Relaxed structures from a DFT study of amorphous Ru36Si24O40; melt-quenched

They can include metastable forms, forms that only their symmetry keeps from distorting, and reference structures, such as a clean host or a free molecule. Many lattices were held, and may come from another functional. Learned potentials proposed many of the starting structures, and made any amorphous part.

A cell of the glass (56 O, 50 Ru and 34 Si atoms), relaxed in PBEsol with its volume free:
140
Lattice="12.3683 0 0 0 12.3683 0 0 0 12.3683" pbc="T T T"
O 9.292 6.713 0.124
Si 3.941 11.875 0.068
O 6.804 9.085 0.174
O 4.651 10.452 0.222
Ru 8.485 10.567 0.284
O 5.036 0.639 0.437
Si 3.981 3.59 0.623
O 4.934 4.909 0.701
Ru 9.304 0.465 0.829
Si 10.788 2.778 0.96
O 7.526 4.522 0.955
O 2.693 11.914 1.127
Si 11.691 5.804 1.164
Ru 11.83 0.563 1.259
O 2.539 3.958 1.329
O 11.679 7.488 1.31
Ru 9.471 5.103 1.443
O 6.391 6.91 1.435
Si 0.194 8.87 1.406
Si 4.978 1.75 1.644
Ru 8.239 2.67 1.58
Si 6.242 5.316 1.578
Si 7.274 8.265 1.561
O 1.745 8.478 1.614
Ru 9.528 8.144 1.751
Ru 10.334 10.751 1.93
O 6.511 1.798 2.232
O 1.159 1.334 2.307
O 0.45 5.354 2.384
Si 2.482 0.381 2.521
Si 2.021 4.889 2.523
O 2.835 6.289 2.585
O 12.076 9.821 2.634
O 4.096 8.597 2.718
O 3.876 1.228 2.767
Si 2.664 7.888 2.812
O 6.504 9.15 2.795
Ru 7.895 0.385 2.98
Ru 11.24 4.058 2.95
Ru 10.141 1.708 3.053
O 6.119 4.963 3.153
Ru 8.229 10.213 3.176
Si 9.32 6.565 3.426
Si 5.134 9.332 3.706
O 2.247 11.767 3.822
Ru 8.978 3.939 3.873
O 2.134 4.041 3.928
O 4.841 10.914 3.942
Ru 11.377 12.002 3.855
Ru 0.174 1.941 4.048
Ru 10.413 9.481 4.07
O 2.045 8.254 4.267
Si 5.542 4.644 4.638
O 5.29 3.057 4.68
O 4.129 5.455 4.826
Si 8.37 1.762 4.869
Ru 6.591 11.535 4.905
O 5.252 8.578 5.148
Ru 9.092 11.574 5.082
Si 2.684 4.859 5.24
Ru 11.109 3.608 5.27
Ru 1.153 0.011 5.398
Ru 5.243 1.278 5.443
Ru 8.911 8.484 5.548
Ru 3.544 11.814 5.512
Ru 9.565 5.81 5.577
O 1.597 6.009 5.574
Si 1.436 7.631 5.633
O 12.228 8.019 5.63
Ru 10.682 1.207 5.701
O 6.512 5.298 5.74
Ru 11.473 11.079 6.228
Si 10.883 7.531 6.516
Ru 0.5 2.398 6.586
O 2.897 3.886 6.565
Si 5.609 9.4 6.566
Ru 9.113 3.186 6.713
Ru 2.922 1.537 6.759
Si 7.615 5.808 6.822
Ru 7.499 0.654 6.865
O 2.181 8.196 6.965
Ru 7.677 10.438 6.998
Ru 5.356 11.702 7.215
Ru 11.231 4.657 7.346
O 3.727 6.129 7.489
Ru 9.953 9.699 7.52
Si 12.236 0.41 7.629
Ru 5.538 2.081 7.672
O 5.361 3.981 7.695
O 4.721 8.562 7.659
Ru 2.124 11.77 7.741
Si 3.857 4.556 7.796
O 8.159 4.587 7.87
Si 3.413 7.665 7.904
Ru 9.713 12.306 7.896
O 6.833 6.678 7.991
O 11.551 6.94 8.004
Ru 10.895 2.296 8.386
Ru 3.885 0.801 8.968
Si 11.032 8.254 8.968
Ru 8.422 1.84 9.085
Si 0.329 3.758 9.104
Ru 1.237 1.579 9.234
Ru 6.358 0.482 9.307
O 3.273 4.222 9.253
Ru 11.874 11.163 9.272
Ru 6.895 10.616 9.363
Si 8.353 4.109 9.516
O 2.976 7.704 9.479
O 0.066 9.061 9.483
Si 6.654 6.307 9.581
O 0.836 5.241 9.713
Ru 9.334 10.631 9.888
Si 3.099 2.753 9.99
O 6.936 4.767 10.043
O 5.123 6.459 10.006
O 9.471 5.178 10.201
O 5.657 9.47 10.201
Si 1.969 11.596 10.154
Ru 10.273 0.579 10.267
O 10.423 7.613 10.342
O 7.747 7.23 10.388
Si 3.806 7.006 10.727
O 2.184 10.011 10.765
Si 9.21 6.667 10.87
Si 0.889 9.068 10.901
O 3.429 12.143 10.91
Ru 11.626 2.611 10.982
Ru 7.98 0.071 11.062
Si 1.225 5.934 11.118
Ru 0.167 0.428 11.319
O 0.989 7.522 11.267
O 2.84 5.862 11.398
O 3.588 3.059 11.518
Ru 9.106 2.483 11.56
Si 5.343 9.259 11.77
O 4.305 8.007 11.903
Ru 10.868 10.995 11.852
O 0.211 5.313 12.228
O 0.081 9.597 12.277

A cell of the glass (56 O, 50 Ru and 34 Si atoms), relaxed in PBEsol with its volume free:
140
Lattice="12.5159 0 0 0 12.5159 0 0 0 12.5159" pbc="T T T"
Ru 6.559 4.485 0.434
Si 5.445 8.436 0.379
O 8.849 0.956 0.487
O 10.646 9.774 0.505
Ru 3.135 1.738 0.628
Si 9.394 6.199 0.621
O 1.149 1.283 0.659
Si 7.278 0.55 0.827
O 10.824 5.305 0.775
O 0.66 10.726 0.916
Si 11.568 11.069 0.886
Si 9.974 2.044 0.975
O 0.153 3.7 0.973
Ru 3.766 4.421 0.958
Ru 2.779 6.831 1.085
Ru 4.035 10.706 1.264
Ru 5.709 2.296 1.382
Ru 5.391 6.328 1.626
Ru 1.981 12.155 1.589
Si 0.256 2.225 1.732
O 9.235 3.244 1.827
O 11.252 1.544 1.89
Ru 7.019 8.454 2.133
Ru 1.944 9.615 2.175
Ru 6.439 11.328 2.277
Ru 1.467 4.664 2.399
Ru 7.861 6.037 2.383
Si 0.941 7.396 2.362
O 11.122 11.472 2.371
Ru 4.338 0.368 2.495
Ru 4.267 8.456 2.565
Ru 11.555 6.066 2.715
Ru 9.669 7.907 2.748
Si 5.401 4.332 2.785
Ru 3.379 2.77 2.885
Ru 7.571 3.43 2.93
Si 7.357 0.705 3.344
O 9.009 1.07 3.439
Ru 3.441 5.941 3.43
Ru 9.771 4.461 3.512
Si 8.494 9.97 3.503
Ru 2.081 0.46 3.789
Ru 3.742 10.607 3.779
Ru 0.753 2.459 3.969
Ru 6 6.916 4.01
Si 10.943 11.437 3.965
Ru 5.664 2.142 4.084
O 11.166 2.955 4.137
Ru 12.045 8.313 4.087
Ru 6.119 9.686 4.235
Ru 2.262 8.211 4.277
O 9.391 11.124 4.265
Si 10.237 1.628 4.372
Ru 0.833 6.056 4.453
Si 8.232 7.641 4.545
O 11.27 0.387 4.624
O 11.876 10.324 4.699
Ru 1.349 10.559 4.697
Ru 5.523 12.171 4.732
Ru 2.41 4.069 4.786
Ru 7.778 5.22 4.775
Ru 10.247 6.379 4.818
Ru 5.103 4.543 5.122
O 8.012 9.237 5.107
Ru 3.546 1.855 5.45
Ru 7.654 2.991 5.485
Ru 4.486 8.391 5.459
O 9.456 1.889 5.841
Ru 3.071 11.96 5.824
Ru 3.093 6.201 6.041
Si 0.753 8.022 6.347
Si 5.542 6.457 6.361
O 1.103 6.346 6.486
Ru 2.69 9.459 6.539
Ru 5.112 10.558 6.564
O 10.41 6.215 6.702
Si 5.746 2.715 6.76
Ru 3.622 3.986 7.098
Ru 4.862 0.557 7.302
Si 10.004 1.435 7.337
O 6.81 6.351 7.396
O 12.054 8.16 7.431
O 9.827 12.349 7.406
O 11.525 1.901 7.546
Ru 2.818 1.682 7.841
O 6.261 11.684 7.849
Si 11.014 7.023 7.978
O 9.105 2.302 8.345
O 6.63 3.085 8.379
O 1.223 1.04 8.521
O 8.746 10.24 8.473
O 11.427 10.436 8.484
Si 10.017 11.252 8.592
Si 12.506 2.055 8.845
O 9.872 7.854 8.77
O 0.397 3.609 8.937
Si 2.865 9.254 8.926
Ru 4.617 2.797 8.959
O 11.737 6.004 8.995
Si 7.178 6.41 8.973
Si 7.779 2.289 9.267
O 8.513 5.528 9.309
O 7.358 7.995 9.321
Si 8.734 8.854 9.341
O 1.299 9.348 9.4
Si 6.197 12.229 9.446
O 1.747 5.841 9.488
O 7.465 0.744 9.646
O 3.429 7.839 9.588
Si 0.333 5.06 9.689
Si 12.42 10.026 9.735
O 5.978 5.692 9.772
O 3.658 10.472 9.775
O 10.118 12.054 10.022
Ru 4.153 0.661 10.066
O 11.861 1.478 10.23
O 6.314 10.809 10.317
Si 2.731 6.662 10.484
O 0.193 11.462 10.467
O 8.122 3.193 10.573
Si 8.896 4.643 10.621
O 11.681 8.975 10.749
O 10.469 4.623 10.823
Si 11.498 12.507 10.786
O 9.067 9.357 10.858
O 3.809 5.527 11.033
Si 4.761 10.856 10.953
O 0.275 4.747 11.291
Si 5.424 5.736 11.326
Ru 4.761 2.589 11.58
O 5.66 7.373 11.644
Si 10.366 8.862 11.696
O 2.079 7.273 11.85
O 8.337 5.327 12.041
O 4.595 9.584 12.032
O 10.727 2.732 12.242
Si 11.497 4.214 12.167
O 10 7.37 12.16
O 11.261 12.319 12.387
Ru 5.061 0.196 12.515

A cell of the glass (56 O, 50 Ru and 34 Si atoms), relaxed in PBEsol with its volume free:
140
Lattice="12.4129 0 0 0 12.4129 0 0 0 12.4129" pbc="T T T"
O 5.752 12.221 0.024
Si 5.158 1.376 0.065
Ru 1.985 3.461 0.07
O 7.857 10.681 0.186
Ru 1.03 5.671 0.303
O 3.138 11.059 0.331
Si 0.727 1.509 0.433
Si 7.133 5.506 0.453
Ru 9.053 3.805 0.553
Ru 11.683 3.84 0.745
O 0.558 10.675 0.705
Ru 10.285 8.131 0.767
O 5.727 8.519 0.774
Si 10.082 0.933 0.977
O 11.565 1.638 1.003
Si 6.856 11.619 1.032
O 1.84 8.571 1.114
Ru 4.908 6.516 1.188
Si 2.635 7.155 1.396
Si 1.903 11.36 1.36
O 1.526 0.521 1.483
O 10.233 11.843 1.526
O 4.479 1.381 1.641
Ru 9.141 6.106 1.722
Ru 7.337 7.851 1.737
O 7.582 0.445 1.807
O 9.38 2.055 2.025
Ru 6.607 3.919 1.983
Ru 11.646 6.062 2.016
Si 4.466 2.971 2.087
Ru 2.994 4.789 2.141
O 11.072 9.375 2.24
O 6.386 10.739 2.334
Si 7.7 1.975 2.391
Si 10.419 10.779 2.734
O 2.339 10.71 2.78
Ru 0.636 4.24 2.878
Ru 10.28 4.176 3.074
Ru 10.382 7.705 3.241
Ru 6.977 6.094 3.268
O 8.932 10.362 3.303
Ru 1.484 6.459 3.527
Si 7.341 10.533 3.636
Ru 3.913 6.648 3.753
O 11.528 11.369 3.789
Ru 5.117 4.481 3.914
O 7.565 1.786 4.101
O 12.011 1.522 4.251
O 6.705 9.174 4.279
O 9.629 0.41 4.384
Ru 7.887 3.903 4.356
Si 2.212 10.664 4.373
Ru 11.725 5.827 4.513
Ru 9.186 6.049 4.526
Si 11.188 0.236 4.742
Si 0.17 2.981 4.789
Ru 2.709 4.519 4.786
O 7.24 11.715 4.762
O 2.042 12.23 4.802
O 0.992 9.691 4.859
Si 8.186 0.593 5.066
O 1.8 2.467 5.134
O 3.561 10.104 5.102
Si 2.234 1.047 5.815
Ru 4.692 3.121 5.761
Ru 6.994 5.79 5.817
O 10.881 9.532 5.836
Si 6.675 8.892 5.893
Ru 10.376 4.371 6.054
Ru 4.28 6.176 6.141
O 3.837 1.279 6.248
O 5.981 7.472 6.234
Si 0.088 9.4 6.179
Ru 1.417 6.104 6.328
O 8.225 9.151 6.323
O 11.387 12.397 6.327
O 11.983 3.103 6.352
O 8.495 0.938 6.603
O 5.682 9.93 6.641
Si 4.073 10.079 6.655
Si 8.101 3.865 6.811
O 0.328 7.905 6.763
Si 9.696 9.367 6.947
Ru 9.126 6.389 7.001
O 1.381 0.682 7.128
O 6.195 0.518 7.233
O 0.478 10.521 7.314
O 3.832 11.496 7.394
Si 0.114 12.102 7.443
Si 4.63 0.474 7.504
Ru 5.588 4.291 7.458
Ru 2.955 4.46 7.468
O 3.203 9.049 7.557
Si 3.006 7.421 7.651
O 10.084 8.013 7.812
Ru 0.077 4.383 7.91
Si 7.588 1.099 8.006
O 9.708 10.62 7.962
Ru 11.82 6.731 8.19
Ru 9.853 4.619 8.576
Ru 7.21 5.918 8.647
O 12.151 0.065 8.973
O 4.415 1.107 8.97
Ru 7.63 3.185 9.038
Ru 4.353 5.943 8.959
O 7.405 9.757 9.041
Ru 1.699 5.99 9.091
O 8.077 12.331 9.07
Si 8.64 10.818 9.201
O 1.996 1.49 9.617
Ru 9.683 6.898 9.617
O 12.093 2.624 9.67
Si 5.357 3.724 9.817
Ru 7.19 8.029 9.794
Si 0.418 1.19 9.941
Si 3.332 0.706 10.111
O 3.164 11.513 10.12
Ru 2.931 4.092 10.203
Ru 10.422 3.492 10.587
Ru 0.365 4.405 10.632
Ru 12.211 6.949 10.58
O 9.434 10.488 10.593
Ru 8.386 4.957 10.72
Ru 5.846 5.994 10.944
O 4.484 9.426 11.065
O 1.814 9.487 11.06
Si 8.555 2.115 11.153
Si 3.18 10.367 11.265
Ru 3.218 6.28 11.399
O 0.391 0.632 11.462
O 3.756 1.24 11.567
Si 5.424 8.18 11.567
Ru 6.584 3.207 11.78
Ru 8.34 7.262 11.797
Ru 10.442 5.77 11.882
O 11.936 8.502 11.88
Si 8.919 9.638 11.917
O 9.311 0.823 11.954
Ru 4.401 4.286 12.4
Si 0.879 9.249 12.387
